First-principles data

Compound & Symmetry & System & Functional & Remark & Result \\
\hline
perovskite SrTiO3 with 1 Na for Sr and 1 F for O in 4 formula units & - & lowest arrangement found, stress-free, space group Cm, pseudocubic axes a ≤ b ≤ c & LDA & not checked against measurements; the cell is polar, so this may be a frozen ferroelectric's response; omits the quantum motion that keeps real SrTiO3 non-polar; includes local shifts around the defects & ionic dipole moment per unit volume from formal charges 14.7 μC/cm2 \\
antiparallel bilayer of PtSe2 on GaSe midway between AbbA BaC and AbbA CbA stacking & - & sites lettered from the bottom, anions in capitals, strained to a common lattice & HSE06-D3(BJ) on r2SCAN+rVV10 geometries & not checked against measurements; sensitive to the layer spacing, which this method didn't relax & energy difference from the AbbA BaC stacking order 20.36 meV per unit cell \\
TaCl$_{5}$ bound to hydroxylated monoclinic HfO$_{2}$($\bar{1}$11), areal OH densities: terminal 2.3/nm², bridging 2.3/nm² & - & coverage 0.76 per nm², intact & r2SCAN+rVV10 & a bond of the surface opens & shortest adsorbate–surface Cl–Hf distance 2.62 Å; shortest adsorbate–surface Ta–O distance 1.87 Å; smallest H-acceptor separation among surface-donated O-H···Cl hydrogen bonds 2.18 Å; maximum change in Ta–Cl bond length upon adsorption 0.212 Å \\
amorphous Al$_{2}$O$_{3}$ with 7.2 OH per 100 Å² of surface & - & reaction benzaldehyde → benzaldehyde* (bound by its C and its O), 1.11 nm² cell, gas at 10 Pa & transition-state theory on r2SCAN+rVV10 & this method missed its lab check on sticking probabilities; one patch of a glass that a learned potential made; the product can fall back, so it assumes a further step that takes 1 s; the product is barely a minimum; the slab has a lower form; with estimated vibrations & log10 of the net rate per site in s⁻¹ at 150 °C, ignoring competing reactions -13.4; log10 of the net rate per site in s⁻¹ at 250 °C, ignoring competing reactions -13.7; log10 of the net rate per site in s⁻¹ at 350 °C, ignoring competing reactions -14.0; log10 of the net rate per site in s⁻¹ at 450 °C, ignoring competing reactions -14.2 \\
4H-CSi & - & Co substitutional on Si, 4H polytype, charge 0, spin 1/2, on the hexagonal site of Si, about Cs symmetry, nucleus: C with 3 Si at 1.88 to 1.90 Å and 1 Co at 1.93 Å, 1.93 Å from the atom with the most spin & r2SCAN on HSE06 geometries & may be spin-contaminated; in a test radical the isotropic part was over 25% off the all-electron value & A$_{iso}$(¹³C) -15.7 MHz; ¹³C anisotropic hyperfine parameter b (A∥ = a + 2b) -5.39 MHz \\
substrate-free Hf$_{0.5}$Zr$_{0.5}$O$_{2}$ film with a thickness of 8 cation layers, cut parallel to the (010) plane of the polar Pca21 crystal & - & polar axis c, Hf and Zr in alternate planes, in-plane lattice relaxed, with areas as cut, bare & r2SCAN+rVV10 & not checked against measurements & effective co-ordination number of cation layer 1, counting inwards from each face and averaging the two 5.4; effective co-ordination number of cation layer 2, counting inwards from each face and averaging the two 6.8; effective co-ordination number of cation layer 3, counting inwards from each face and averaging the two 6.8; effective co-ordination number of cation layer 4, counting inwards from each face and averaging the two 6.8 \\
amorphous multicomponent oxide with In, Ga and Zn cations in a mole ratio of 2:1:2 & - & Zn atom (bonded to 4 O at 1.94 to 2.06 Å), defect-free, quenched sample 3 & HSE06 on r2SCAN geometries & such values missed their lab check; a learned potential made the glass & ⁶⁷Zn quadrupolar coupling constant C_Q 21.0 MHz \\
quartz (O$_{2}$Si) & P3$_{2}$21 & N-Mg pair (N$_{\mathrm{O}}$–Mg$_{\mathrm{Si}}$), charge +1, C1 symmetry, local vibrational mode: the only one, mainly a stretch of O-N & r2SCAN & its lab check passed, but had no case like this & harmonic wavenumber ν̃ 1448 cm^-1; harmonic wavenumber after ¹⁴N → ¹⁵N isotopic substitution at the defect N atom 1421 cm^-1; ω$_{harm}$ (¹⁶O→¹⁸O, one O at 1.26 Å from defect N) 1413 cm^-1 \\
MoF$_{2}$* dissociation to MoF* and F* on the Mo/N termination of β-Mo$_{2}$N(001) & - & - & RPBE//rev-vdW-DF2 & - & E$_{a}$ from the adsorbed reactant 0.51 eV \\
anatase TiO$_{2}$:Si (1 Si_Ti per 8 f.u.) & - & (101) film at 0% biaxial strain, space group P-42m & LDA & not checked against measurements & total-energy difference (strained minus stress-free cell) 0.0 meV per formula unit; avg. in-plane stress (tensile +, compressive −) 0.0 GPa \\
wurtzite GaN with 16.7% Mg and 8.33% Nb on the cation sublattice & - & stress-free, one quasi-random Ga36Mg8Nb4N48 cell, single domain & PBEsol & not checked against measurements & elastic tensor component C$_{11}$ 289 GPa; elastic tensor component C$_{12}$ 122 GPa; elastic tensor component C$_{13}$ 98 GPa; elastic tensor component C$_{33}$ 291 GPa; elastic tensor component C$_{44}$ 76 GPa \\
α-N$_{4}$Si$_{3}$ & - & La substitutional on Si, on the 6c site with 4 N neighbours at a mean 1.74 Å & r2SCAN & this charge state isn't settled & r$_{min}$(La–N), charge state q = +3 2.33 Å; off-centre displacement of the La atom at charge +3 2.26 Å; r$_{min}$(La–N), charge state q = +2 2.33 Å; off-centre displacement of the La atom at charge +2 2.24 Å; r$_{min}$(La–N), charge state q = 0 2.35 Å; off-centre displacement of the La atom at charge 0 2.21 Å \\
Ru(0001) with 1.0×10¹⁴ F/cm² on its terrace & - & etch step *RuOF + *F → RuOF2(g) (the Ru is an adatom, and takes F from the terrace), 1.01 nm² cell & RPBE//r2SCAN+rVV10 & not checked against measurements; its electronic state is in doubt; the open-shell product is less sure & E$_{a}$,overall (largest rise from any state to a later one, incl. desorption) 3.21 eV \\
the gas-phase dissociative electron attachment e⁻ + Al(SiCl3)Cl2 → Al(SiCl3)Cl⁻ + Cl & - & - & B2GP-PLYP-D3(BJ)//ωB97X-D3(BJ) & not checked against measurements & thermochemical reaction threshold ΔE(0 K) 2.26 eV \\
OZn & - & Cd substitutional on Zn, neutral, averaged over directions & HSE06 (partly with r2SCAN force constants) + T-matrix and Boltzmann transport & the same calculation in r2SCAN missed its lab check & concentration of defects at which the phonon thermal conductivity at room temperature falls by 10% 1.8e+19 cm⁻³; concentration of defects at which the phonon thermal conductivity at room temperature falls by 50% 4.2e+20 cm⁻³ \\
amorphous multicomponent oxide with In, Ga and Zn cations in a mole ratio of 1:1:2 & - & Zn atom (bonded to 4 O; 2.94 Å from the defect) at interstitial H (charge +1; as a hydroxyl; nearest metals Zn at 2.5 Å, Zn at 2.6 Å, In at 2.8 Å, Zn at 2.8 Å and Zn at 2.9 Å) & r2SCAN & not checked against measurements; a learned potential made the glass; without the cell's charged background, about 0.2 eV higher per unit of positive charge; with the core hole its sign may differ & initial-state chemical shift of the Zn 1s binding energy from its mean in the defect-free film -0.14 eV; defect-induced initial-state shift in the Zn 1s binding energy of the same atom 0.07 eV \\
ligand redistribution Ni(CH$_{2}$CHCH$_{2}$)$_{2}$(g) + Al(CH$_{3}$)$_{3}$(g) → Ni(CH$_{2}$CHCH$_{2}$)(CH$_{3}$)(g) + Al(CH$_{2}$CHCH$_{2}$)(CH$_{3}$)$_{2}$(g) & - & - & collision-limit rate theory on PW6B95-D3(BJ)//ωB97X-D3(BJ) & not checked against measurements; no saddle was found, and the real rate may be far lower; one step's saddle wasn't found in DFT & log10 k$_{∞}$ at 100 °C (upper limit, k$_{∞}$ in cm³ molecule⁻¹ s⁻¹) -26.8; log10 k$_{∞}$ at 200 °C (upper limit, k$_{∞}$ in cm³ molecule⁻¹ s⁻¹) -22.7; log10 k$_{∞}$ at 300 °C (upper limit, k$_{∞}$ in cm³ molecule⁻¹ s⁻¹) -19.9; log10 k$_{∞}$ at 400 °C (upper limit, k$_{∞}$ in cm³ molecule⁻¹ s⁻¹) -18.0 \\
single Ga atom on unsupported 1H-phase WSe$_{2}$ monolayer with a pore left by removing one W and its full shell of six Se & - & - & r2SCAN+rVV10 & this method missed its lab check; the empty opening is metastable & binding energy at the global-minimum site with respect to the free atom, positive if bound 5.58 eV; energy relative to bulk Ga at its deepest site -2.55 eV; energy at the most stable site relative to an adatom on the pristine sheet -4.73 eV \\
gas-phase dissociative ionization e⁻ + TaMeCl3 → TaMeCl2⁺ + Cl + 2 e⁻ & - & - & PBE0-D3(BJ)//ωB97X-D3(BJ) & not checked against measurements & thermochemical reaction threshold ΔE(0 K) 11.73 eV \\
O-substituted InP (F-43m, P-site dopant fraction 6.25%, dopant concentration 1.2×10²¹ cm⁻³) & - & periodic array of neutral dopants, at the undoped r2SCAN+rVV10 lattice, no spin-orbit coupling & LAK on r2SCAN geometries & not checked against measurements; its carriers are neither clearly free nor bound & computed mean energy of the in-gap impurity band above the valence band maximum 1.39 eV; computed offset from the valence band maximum to the bottom of the in-gap dopant band 0.62 eV; computed upper edge of the dopant-induced band in the gap with respect to the valence-band maximum 1.52 eV; in-gap impurity band (IB) occupancy 50 %; dopant (O) contribution to the in-gap defect band 7 %; percentage of the dopant-induced band in the gap residing on the atoms next to oxygen 41 % \\
Cl/Si(100)-(2×1) with Cl-Si-Si-Cl dimers & - & etch step Cl2(g) → Cl (on the site's neighbour Si) + Cl (on the site's own Si), with the surface's Si-Si parted (the first reaction of Cl2 near the Si-O back bond of (*O)(*Si)(*SiCl)SiCl; O inserted in one of its back bonds), 1.18 nm² cell & r2SCAN+rVV10 & this method missed its lab check on barriers; another bond may react more easily & activation energy from the adsorbed state 0.58 eV; transition-state energy relative to the separated reactants 0.37 eV; reverse barrier 2.74 eV; E$_{a}$,overall (largest value of later-state energy minus earlier-state energy) 0.58 eV \\
defect pyrochlore AgNbO$_{3}$ & - & stress-free & LDA & not checked against measurements; functionals give different forms of the defect-pyrochlore cell; the defect-pyrochlore cell's phonons weren't tested & energy difference ΔE relative to the perovskite structure 250.8 meV per formula unit \\
amorphous InGaZnO4 (cooled at 270 K/ps) & - & O atom (bonded to 3 In and 1 Zn; to 3 In and 2 Zn without the defect; 3.80 Å from the defect) at interstitial H (charge -1; as H on metal; nearest metals Ga at 1.8 Å, Zn at 1.8 Å, Zn at 2.0 Å, Ga at 2.7 Å and In at 3.5 Å) & r2SCAN & not checked against measurements; a learned potential made the glass; usually not the lowest form at this charge; without the cell's charged background, about 0.2 eV higher per unit of positive charge; with the core hole its sign may differ & initial-state chemical shift of the O 1s binding energy from its mean in the defect-free film -0.25 eV; defect-induced initial-state shift in the O 1s binding energy of the same atom 0.02 eV \\
PtTe & R$\bar{3}$m & r2SCAN structure & LAK + Boltzmann transport with a constant mean free path & the same calculation in r2SCAN missed its lab check; without dispersion, so weakly bound layers or chains may lie too far apart & normal Hall coefficient at 295 K (low field along a, negative for n-type conduction) 1.65 ×10⁻¹⁰ m³/C; low-field ordinary Hall coefficient R$_{H}$ at 295 K for B ∥ c 2.12 ×10⁻¹⁰ m³/C; ordinary Hall coefficient R$_{0}$ in the weak-field limit at 295 K, averaged over directions (negative for electron-like carriers) 1.80 ×10⁻¹⁰ m³/C \\